formula, space group, case, method, remark, γ_surf [J/m^2], experimental value
rock-salt zirconium nitride, -, "(001) face, thickness t = 15.9 Å", DFT-PBEsol, -, 1.6, -
L10 FeNi, -, "(110) face, thickness t = 5.2 Å", DFT-PBEsol, -, 2.7, -
wurtzite aluminum arsenide, P6_3mc, "(11-20) face, thickness t = 6.0 Å", PET-OMat-S+D3(BJ) (machine-learned potential), -, 0.9, -
rock-salt silver chloride, -, "(001) face, thickness t = 8.2 Å", DFT-PBEsol, -, 0.2, -
N2Na3O6P, Imm2, "(010) face, thickness t = 5.2 Å", DFT-PBEsol, -, 0.2, -
rutile tin dioxide, P4_2/mnm, "(100) face, thickness t = 11.9 Å", PBE+D3, -, 1.3, -
AlAsGaN, P3m1, "(11-20) face, thickness t = 8.8 Å", DFT (LDA), doubtful: it includes the strain energy of another functional's geometry, 0.2, -
GeSiW2, P-6m2, "(11-20) face, thickness t = 6.3 Å", PET-OMat-S (machine-learned potential), -, 1.5, -
B2FeNi, Pmc2_1, "(010) face, thickness t = 11.7 Å", MACE-MPA-0 (machine-learned potential), -, 2.3, -
NaAlGe, P4/nmm, "(100) surface, 8.4 Å film", MS2, doubtful: it includes the strain energy of another functional's geometry, 0.6, -
Na2Zn, I4/mcm, "(101) surface, 4.5 Å film", DFT-PBE, -, 0.3, -
GeSiW, I4mm, "(110) face, thickness t = 11.5 Å", DFT-PBEsol, -, 2.3, -
gallium bismuthide, P4/nmm, "(100) face, thickness t = 9.3 Å", DFT-PBEsol, doubtful: it includes the strain energy of another functional's geometry, 0.5, -
H6MgSr2, P-3m1, "(10-10) face, thickness t = 18.7 Å", DFT-PBEsol, -, 0.7, -
CuPt-ordered AlAs2Ga, -, "(11-20) face, thickness t = 10.0 Å", MACE-MPA-0 (machine-learned potential), -, 0.6, -
RbKCl2, R-3m, "(11-20) surface, 11.3 Å film", PBE+D3(BJ), doubtful: it includes the strain energy of another functional's geometry, 0.3, -
Mo2GeSi3, Amm2, "(010) surface, 9.1 Å film", DFT-PBEsol, -, 2.3, -
beta-silicon nitride, -, "(0001) face, thickness t = 5.9 Å", WC, doubtful: it includes the strain energy of another functional's geometry, 2.7, "Si3N4 (phase not stated): mean surface energy 1.8 J/m² (powder, clean, not oxidised)"
LiAlO2, P41212, "(001) surface, 7.8 Å film", PET-MAD-S 1.6+D3(BJ) (machine-learned potential), -, 2.1, -
Si4TiV, Amm2, "(010) face, thickness t = 6.9 Å", rVV10, doubtful: it includes the strain energy of another functional's geometry, 1.8, -
alpha-diplatinum silicide, -, "(100) face, thickness t = 9.8 Å", DFT-PBEsol, -, 1.8, -
FeGa, Pm-3m, "(110) face, thickness t = 8.1 Å", DFT-PBEsol, -, 1.5, -
HfZrO4, I41/a, "(110) surface, 5.4 Å film", DFT-PBEsol, -, 1.8, -
AlN4Sc2Y, Cm, "(010) face, thickness t = 7.9 Å", revPBE, doubtful: it includes the strain energy of another functional's geometry, 2.4, -